According to vdW-DF-C09, the point defect $\mathrm{Ni_{Cu}}$ in CuPdF$_6$ (R$\bar{3}$) (1 in every 4 substituted) has a DOS near E$_F$ (about ±0.4 eV) of 0.362 states/eV per atom, a spin polarization near the Fermi level of -75.72 %, a total spin magnetic moment of the cell of 4.992 μB and a largest on-site spin moment of 1.607 μB.
According to hybrid DFT (HSE06), the point defect $\mathrm{V_{La}}^{0}$ in RuLaGe$_3$ (I4mm) (cell size N$_{atoms}$ = 25) has a DOS near E$_F$ (about ±0.4 eV) of 0.389 states/eV per atom.
At the hybrid DFT (HSE06) level, a neutral Hf-on-In antisite in Hf2InN (P63/mmc) (32-atom cell) shows a DOS near E$_F$ (about ±0.4 eV) of 0.348 states/eV per atom.
According to hybrid DFT (HSE06), PdMo$_2$Hf$_3$ (Cmmm) has a DOS near E$_F$ (about ±0.4 eV) of 0.799 states/eV per atom.
According to DFT (LDA), the point defect $\mathrm{Nb_{Ta}}$ (next to 3 S and 3 Se) in ordered TaMoS$_{2.5}$Se$_{1.5}$ (P3m1) (1 in every 6 substituted) has a DOS near E$_F$ (about ±0.4 eV) of 0.377 states/eV per atom.
According to hybrid DFT (HSE06), the point defect $\mathrm{V_{C}}^{0}$ in ZnHf$_2$C (P2$_1$/m) (cell size N$_{atoms}$ = 32) has a DOS near E$_F$ (about ±0.4 eV) of 0.361 states/eV per atom.
At the DFT-PBEsol level, the point defect $\mathrm{As_{Sn}}$ in SnNbTi$_2$ (P4$_2$/mmc) (1 in every 8 substituted) shows a DOS near E$_F$ (about ±0.4 eV) of 1.331 states/eV per atom.
At the DFT-PBEsol level, the point defect $\mathrm{V_{Sn}}^{0}$ in SnAg$_4$La (F$\bar{4}$3m) (cell size N$_{atoms}$ = 24) shows a DOS near E$_F$ (about ±0.4 eV) of 0.249 states/eV per atom.
According to DFT (r2SCAN), the point defect $\mathrm{W_{Zr}}$ (site 1 of 2) in Co$_3$ZrB$_2$ (R$\bar{3}$m) (1 in every 6 substituted) has a DOS near E$_F$ (about ±0.4 eV) of 0.476 states/eV per atom.
At the r2SCAN+D3(BJ) level, 1T-TiSe$_2$ (remark: doubtful: the average over energy may be far from the value at the Fermi level itself, and can even change the other way) shows a DOS near E$_F$ (about ±0.4 eV) of 0.283 states/eV per atom.
According to DFT (r2SCAN), the point defect $\mathrm{Ir_{W}}$ in WHfSi (Pnma) (1 in every 8 substituted) has a DOS near E$_F$ (about ±0.4 eV) of 0.448 states/eV per atom.
At the DFT (r2SCAN) level, ordered Hf$_{0.375}$Zr$_{0.5}$Ti$_{0.125}$N (P3m1) shows a DOS near E$_F$ (about ±0.4 eV) of 0.265 states/eV per atom.
According to HSEsol, a neutral Sr interstitial in SrNi4SbAs2 (P4/mmm) (32-atom cell) has a DOS near E$_F$ (about ±0.4 eV) of 0.554 states/eV per atom.
According to DFT (r2SCAN), Ge$_3$C$_2$ (I$\bar{4}$m2) has a DOS near E$_F$ (about ±0.4 eV) of 0.075 states/eV per atom.
According to DFT-PBEsol, Al$_2$Co$_2$RhIrTi$_2$ (P$\bar{4}$m2) has a DOS near E$_F$ (about ±0.4 eV) of 0.579 states/eV per atom, a spin polarization near the Fermi level of 30.13 % and a largest on-site spin moment of 0.889 μB.
At the vdW-DF-cx level, the point defect $\mathrm{V_{Pd}}^{0}$ (site 5 of 7) in In$_3$Pd$_{13}$ (Amm2) (cell size N$_{atoms}$ = 32) shows a DOS near E$_F$ (about ±0.4 eV) of 0.856 states/eV per atom.